| compound | space group | theory | remark | lowest photon energy with direct absorption coefficient α<sub>dir</sub> ≥ 1 μm⁻¹ [eV] | theoretical excess of the optical onset over the energy gap [eV] | lowest photon energy with direct absorption coefficient α<sub>dir</sub> ≥ 10 μm⁻¹ [eV] | α at 589 nm (direct transitions only) [per μm] | η<sub>max</sub> of an ideal 0.5 μm thick solar cell (direct transitions only) [%] |
|---|---|---|---|---|---|---|---|---|
| monoclinic Cs<sub>2</sub>LiCr(CN)<sub>6</sub> (dicesium lithium hexacyanochromate(III)) | P2<sub>1</sub>/c | r2SCAN shifted to the HSE06 gap | - | 4.86 | 0.18 | 5.90 | 0.00 | 0.0 |
| orthorhombic NaTlCaCl<sub>4</sub> | Imma | r2SCAN+rVV10 shifted to the HSE06 gap | - | 5.37 | 0.16 | 5.47 | 0.00 | 0.0 |
| tetragonal CaAgF<sub>4</sub> | I4<sub>1</sub>/a | r2SCAN shifted to the HSE06 gap | - | 3.10 | 0.07 | 3.10 | 0.00 | 1.4 |
| triclinic C<sub>12</sub>H<sub>26</sub>Cl<sub>2</sub>N<sub>6</sub>O<sub>12</sub>Pd | P-1 | r2SCAN+rVV10 shifted to the HSE06 gap | - | 4.92 | 0.92 | 6.57 | 0.00 | 0.0 |
| rhombohedral Cs<sub>4</sub>CeAc<sub>3</sub>S<sub>8</sub> | R-3m | r2SCAN+rVV10 shifted to the HSE06 gap | - | 5.18 | 2.00 | 5.32 | 0.00 | 0.5 |
| orthorhombic C<sub>2</sub>H<sub>14</sub>N<sub>6</sub>O<sub>6</sub>P<sub>2</sub>Zn | Fdd2 | r2SCAN+rVV10 shifted to the HSE06 gap | - | 7.01 | 0.31 | 7.23 | 0.00 | 0.0 |
| orthorhombic silver tantalate | - | r2SCAN shifted to the HSE06 gap | - | 3.35 | 0.08 | 3.69 | 0.00 | 2.0 |
| tetragonal Rb<sub>2</sub>SrPa<sub>2</sub>O<sub>7</sub> | I4/mmm | r2SCAN shifted to the HSE06 gap with spin–orbit coupling | - | 5.14 | 0.47 | 5.94 | 0.00 | 0.0 |
| orthorhombic NaClO<sub>4</sub> (sodium perchlorate) | Pnma | r2SCAN shifted to the HSE06 gap | - | 8.74 | 1.05 | 9.11 | 0.00 | 0.0 |
| rhombohedral ordered Rb<sub>0.5</sub>K<sub>0.5</sub>AlBr<sub>4</sub> | R-3 | r2SCAN+rVV10 shifted to the HSE06 gap | - | 5.84 | 0.20 | 6.52 | 0.00 | 0.0 |
| Mg2AtBr3 | P-3m1 | r2SCAN+rVV10 shifted to the HSE06 gap | - | 4.62 | 0.07 | 5.34 | 0.00 | 0.0 |
| hexagonal TmFeO<sub>3</sub> (thulium orthoferrite) | P6<sub>3</sub>cm | r2SCAN+U shifted to the HSE06 gap | 4f levels left out | 3.05 | 0.01 | 3.13 | 0.00 | 4.0 |